First-principles data

formula  symmetry  case  functional  remark  result
surface dissociation step CH$_{2}$CCHCCH$_{2}$* + * → CH$_{2}$CCHCCH* + H* on Ni/Si-terminated NiSi(111)  -  -  optB88-vdW//rev-vdW-DF2  the same calculation in rev-vdW-DF2 missed its lab check; the surface itself rearranges  forward activation barrier from the adsorbed reactant 1.28 eV
wurtzite-structure AlN containing 8.33 at.% boron and 8.33 at.% gadolinium relative to total cations  -  fully relaxed, single Al$_{40}$B$_{4}$Gd$_{4}$N$_{48}$ SQS  DFT-r2SCAN  the same calculation in r2SCAN+rVV10 missed its lab check  high-frequency dielectric constant perpendicular to the c axis 4.64; high-frequency dielectric constant parallel to the c axis 4.72
amorphous In-Zn oxide (In:Zn = 1:1)  -  O atom (bonded to 2 In and 2 Zn; 3.16 Å from the defect) at an O vacancy (charge +2; the missing O was bonded to 1 In and 3 Zn; nearest metals Zn at 2.3 Å, Zn at 2.3 Å, Zn at 2.5 Å, In at 2.5 Å and Zn at 3.0 Å)  DFT-r2SCAN  not checked against measurements; a learned potential made the glass; without the cell's charged background, about 0.2 eV higher per unit of positive charge; with the core hole its sign may differ  initial-state O 1s binding energy relative to the average for oxygen in the defect-free film 0.35 eV; defect-induced initial-state shift in the O 1s binding energy of the same atom 0.25 eV
In-Ga-Zn oxide (amorphous, 1:3:2 metal atomic ratio)  -  O atom (neighbours Ga at 1.91 Å (which has 4 O), Ga at 1.95 Å (4 O), Zn at 2.01 Å (4 O), In at 2.29 Å (5 O); 2.62 Å from the defect) at an O vacancy (charge 0; the missing O was bonded to 2 In, 1 Ga and 1 Zn; nearest metals In at 1.4 Å, Ga at 1.6 Å, In at 2.5 Å, Zn at 2.6 Å and Ga at 3.7 Å), broadening width 1 eV, energies corrected to reproduce the experimental peak in ZnO  LAK with a full core hole on r²SCAN geometries  not checked against measurements; a learned potential made the glass  X-ray absorption cross-section σ at O K-edge peak 1 of 3 0.98 Mb; O K-edge XANES peak height (absolute cross section, 2nd of 3 peaks) 1.28 Mb; O K-edge absorption cross section at the 3rd of 3 peaks 0.35 Mb
[Au(C$_{2}$H$_{3}$N$_{3}$)(H$_{2}$O)$_{3}$]³⁺ dissolved in water  -  square planar, singlet, ligand bound by 1 ring N, protonated at ring N; ligand, in any protonation state: 1,2,4-triazole  B3LYP-D4/C-PCM with 12 explicit outer waters  -  average Au–N(ring) bond length 1.997 Å; mean Au–O(water) bond distance 2.004 Å; total number of HBs donated to the outer solvating waters 7; number of hydrogen bonds accepted from outer-sphere water molecules 1
NH$_{3}$-mediated water attack that cleaves the Si–C bond of Si(OH)$_{3}$-CH$_{3}$ (a molecular model of a low-κ organosilicate) in aqueous solution  -  plus 3 explicit H2O, etchant conc. 1 M, proceeding associatively  DLPNO-CCSD(T)/CBS//B3LYP-D4 plus ωB97M-V/SMD solvation  this method missed its lab check  activation free energy at 25 °C (largest rise from the reactants or any earlier minimum) 171.0 kJ mol⁻¹; log10 of the per-bond transition state theory rate in s⁻¹ at 25 °C in 1 M etchant -17.2
aqueous [Co(NO$_{3}$)$_{2}$(H$_{2}$O)$_{3}$] complex  -  distorted pentagonal bipyramidal, quartet, ligand bound by 4 O; ligand, in any protonation state: nitrate  ωB97M-V/SMD//B3LYP-D4 with no outer waters  -  Co IAO atomic charge 1.42 e; ⟨q$_{IAO}$(NO$_{3}$)⟩ per ligand -0.84 e; mean q$_{IAO}$ per H₂O ligand 0.09 e; most positive H atomic charge (IAO) 0.435 e; N$_{α}$ − N$_{β}$ on Co 2.79
B2 NiAl  Pm-3m  Mg on Ni's site  DFT-PBEsol  not checked against measurements  formation energy change ΔE$_{form}$ for a -1.5% hydrostatic change in cell volume 151 meV; formation energy change ΔE$_{form}$ for a +1.5% hydrostatic change in cell volume -149 meV; formation energy relative to the unstrained crystal at -2% biaxial strain in the (001) plane 135 meV; formation energy relative to the unstrained crystal at +2% biaxial strain in the (001) plane -145 meV; change in defect formation energy at -1% strain under uniaxial stress along [100] 20 meV; change in defect formation energy at +1% strain under uniaxial stress along [100] -22 meV
reaction Ru(cymene)(tmm)(g) + 14 HCOOH(g) → Ru(s) + 28 CO(g) + 24 H2(g)  -  cymene: p-cymene, tmm: trimethylenemethane  RPBE//rev-vdW-DF2  this method missed its lab check, putting depositions too far uphill  electronic energy change of the reaction, ΔE 29.82 eV; ΔG$_{rxn}$ (200 °C, each gas at 1 bar) -0.85 eV; ΔG$_{rxn}$ (300 °C, each gas at 1 bar) -5.95 eV; ΔG$_{rxn}$ (400 °C, each gas at 1 bar) -11.09 eV
scandium monosilicide (ScSi)  Cmcm, no. 63  (131) facet, outer planes as cut: Sc/Sc/Si2/Sc at depths of 0.0/1.4/1.7/2.1 Å, axes: 4.0 × 9.9 × 3.7 Å  r²SCAN+rVV10//rev-vdW-DF2  not checked against measurements  surface energy (at mid-range chemical potentials) 2.21 J m-2
HI* + * → H* + I* on Al/Co-terminated CoAl(110), with * a surface site  -  -  harmonic transition-state theory on rev-vdW-DF2  this method missed its lab check on barriers; the saddle is mainly another motion than the bond's breaking  log10(k$_{f}$/s⁻¹) at 200 °C 12.2; log10(k$_{f}$/s⁻¹) at 300 °C 12.2; log10(k$_{f}$/s⁻¹) at 400 °C 12.2; log10 of the reverse rate constant in s⁻¹ at 300 °C, per site at unit coverages -7.0; base-10 logarithm of the reactive sticking coefficient at 300 °C 0.0
initially bare amorphous Al$_{2}$O$_{3}$ surface after substitution of 2 F for each of 7.2 O atoms per nm²  -  reaction O(surface) + F2(g) → 2 F(surface) + 1/2 O2(g), cell area 1.11 nm²  rev-vdW-DF2//r²SCAN+rVV10  not checked against measurements; a rebuilt layer, which a real surface needn't reach; one patch of a glass that a learned potential made; the slab may be too thin  average ΔE of reaction over the coverage range from zero to the present coverage -4.79 eV
reaction NiI$_{2}$(g) + e⁻ → NiI⁺(g) + I(g) + 2e⁻  -  -  CCSD(T)//ωB97X-D3(BJ)  not checked against measurements; includes a large, rough spin-orbit shift; a ground state's spin is unsure  thermochemical threshold E$_{th}$(0 K) 11.04 eV
bare TiN(100) slab  -  reaction [C3H7O]* + Ru(EtCp)2 → EtCp* + [C3H7O]Ru(EtCp) (Ru(EtCp)2 = bis(ethylcyclopentadienyl)ruthenium) at a full inhibitor layer of isopropanol (bound by iPrOH → C3H7O* + ½ H2; 5.0 per nm²), supercell area of 1.78 nm²  r²SCAN+rVV10  not checked against measurements; from a constrained structure, not a true saddle  transition-state energy relative to the separated reactants 8.30 eV
4H-SiC  P63mc  vacancy of C next to interstitial H, 4H polytype, charge 0, spin 1/2, on the quasi-cubic site of C, about Cs symmetry, nucleus: Si with 4 C at 1.88 to 1.90 Å, 3.14 Å from the atom with the most spin  r²SCAN on HSE06 geometries  the isotropic part lacks core polarization  isotropic HFCC of ²⁹Si -15.7 MHz; A$_{dip}$(²⁹Si) (A∥ = A$_{iso}$ + 2A_dip) -1.00 MHz
gaseous Pd(dmp)2  -  dmp: 3-dimethylaminopropyl  ωB97M-V//PBE0-D3(BJ)  -  ground-spin-state multiplicity 1